Calculated properties

Q: What does r²SCAN give for LaYCu4 [Immm]?
A: The density is 6.88 g/cm³, the energy above competing phases is 11 meV/atom, the cohesive energy is 4.15 eV/atom and the states at Fermi level is 0.53 per eV per atom.

Q: What does r²SCAN give for Cs2CdSnO4 [I-4]?
A: The density is 5.50 g/cm³, the energy above competing phases is 49 meV/atom and the cohesive energy is 3.71 eV/atom.

Q: What does r²SCAN give for ZnP2H4 [I-42d]?
A: The density is 1.90 g/cm³, the energy above competing phases is -7 meV/atom and the cohesive energy is 2.66 eV/atom.

Task: estimate the r2SCAN+rVV10 result for PbGd2I2 [P-3m1].
Answer: density 7.08 g/cm³, energy above competing phases -34 meV/atom and cohesive energy 4.13 eV/atom

Q: What does vdW-DF3-opt2 give for Pb2Cd(BO3)2 [P-3]?
A: The density is 6.12 g/cm³ and the energy above competing phases is 36 meV/atom.

Q: What does r2SCAN+rVV10 give for Pt2Pb3 [P-3m1]?
A: The density is 14.00 g/cm³, the energy above competing phases is 114 meV/atom, the cohesive energy is 4.44 eV/atom and the states at Fermi level is 0.47 per eV per atom.

Task: estimate the PBEsol result for Zr2Rh2Pb [P4/mbm].
Answer: density 10.59 g/cm³ and states at Fermi level 0.40 per eV per atom

Q: What does r2SCAN+D4 give for NbIO6 [P21/c]?
A: The density is 5.28 g/cm³ and the energy above competing phases is 37 meV/atom.

Task: estimate the PBE result for La2Pt2Cd [P4/mbm].
Answer: density 10.34 g/cm³, energy above competing phases -7 meV/atom, cohesive energy 5.05 eV/atom and states at Fermi level 0.73 per eV per atom

Q: What does r²SCAN give for Ca2H3Br [P63/mmc]?
A: The density is 3.01 g/cm³ and the cohesive energy is 3.17 eV/atom.

Q: What does r²SCAN give for Nd3AlTi3O12 [P1]?
A: The density is 5.88 g/cm³ and the energy above competing phases is 50 meV/atom.

Q: What does r²SCAN give for Sm2RhSi2 [C2/m]?
A: The density is 7.39 g/cm³ and the states at Fermi level is 0.422 per eV per atom.

Task: estimate the r2SCAN+rVV10 result for ThSnS4 [I41/a].
Answer: density 5.52 g/cm³, energy above competing phases 85 meV/atom and cohesive energy 5.03 eV/atom

Q: What does r²SCAN give for Tl-1201 (TlSr2CuO5)?
A: The density is 7.11 g/cm³, the cohesive energy is 4.44 eV/atom and the states at Fermi level is 0.32 per eV per atom.

Q: What does r²SCAN give for UPt3Ge [P4mm]?
A: The density is 15.72 g/cm³, the energy above competing phases is -24 meV/atom, the cohesive energy is 6.08 eV/atom and the states at Fermi level is 0.38 per eV per atom.

Task: estimate the r²SCAN result for SrAl3 [Cmcm].
Answer: density 2.92 g/cm³, energy above competing phases 11 meV/atom, cohesive energy 3.41 eV/atom and states at Fermi level 0.34 per eV per atom

Task: estimate the HSE06+D3 result for Hg3UCl12 [P-31m].
Answer: density 4.73 g/cm³ and energy above competing phases 33 meV/atom

Q: What does r2SCAN+rVV10 give for TlCaI3 [Cmcm]?
A: The density is 4.27 g/cm³, the energy above competing phases is 344 meV/atom and the cohesive energy is 2.85 eV/atom.

Task: estimate the r2SCAN+rVV10 result for LiBiO3 [C2/m].
Answer: density 6.89 g/cm³, energy above competing phases 69 meV/atom and cohesive energy 3.87 eV/atom

Task: estimate the r2SCAN+rVV10 result for Hf2Bi [C2/m].
Answer: density 13.38 g/cm³, energy above competing phases 31 meV/atom, cohesive energy 5.52 eV/atom and states at Fermi level 0.38 per eV per atom

Q: What does r²SCAN give for Pr2NiAs2 [P63/mmc]?
A: The density is 7.05 g/cm³, the energy above competing phases is 46 meV/atom and the states at Fermi level is 0.28 per eV per atom.

Task: estimate the r²SCAN result for Ti3Nb2Ge3 [P63/mcm].
Answer: density 6.78 g/cm³, cohesive energy 5.46 eV/atom and states at Fermi level 0.65 per eV per atom

Task: estimate the r2SCAN+rVV10 result for RaBeSe2 [P21/c].
Answer: density 6.05 g/cm³, energy above competing phases 46 meV/atom and cohesive energy 4.29 eV/atom

In the lab, MgSe (phase not stated) shows a density of 4.21 g/cm³ and a cohesive energy of 662 kJ/mol (heats of formation).
Task: estimate the r2SCAN+rVV10 result for NiAs-type magnesium selenide [P63/mmc].
Answer: density 4.21 g/cm³, energy above competing phases 13 meV/atom and cohesive energy 3.72 eV/atom

Task: estimate the r2SCAN+rVV10 result for NdMgSnSb [P4/nmm].
Answer: density 6.41 g/cm³, energy above competing phases 60 meV/atom and states at Fermi level 0.21 per eV per atom

Q: What does r²SCAN give for Li2Ca4O5 [P-3m1]?
A: The density is 3.13 g/cm³, the energy above competing phases is 8 meV/atom and the cohesive energy is 5.21 eV/atom.

Task: estimate the r²SCAN result for HfPd2Au [Pmmn].
Answer: density 14.77 g/cm³, cohesive energy 5.24 eV/atom and states at Fermi level 0.387 per eV per atom

Experiment gives ZrOS (P213) a density of 4.87 g/cm³ (cubic).
Q: What does r²SCAN give for cubic zirconium oxysulfide?
A: The density is 4.94 g/cm³, the energy above competing phases is -31 meV/atom and the cohesive energy is 6.63 eV/atom.

Q: What does r²SCAN give for β-potassium silanide?
A: The density is 1.47 g/cm³, the energy above competing phases is -68 meV/atom and the cohesive energy is 2.69 eV/atom.

Task: estimate the r²SCAN result for BeGa2Se4 [I-4].
Answer: density 4.91 g/cm³, energy above competing phases -8 meV/atom and cohesive energy 3.58 eV/atom

Task: estimate the r2SCAN+rVV10 result for W2TcSn [Fm-3m].
Answer: density 14.77 g/cm³, energy above competing phases 632 meV/atom, cohesive energy 6.11 eV/atom and states at Fermi level 0.86 per eV per atom

Task: estimate the r²SCAN result for LuInI4 [P2/c].
Answer: density 4.87 g/cm³, energy above competing phases 24 meV/atom and cohesive energy 3.16 eV/atom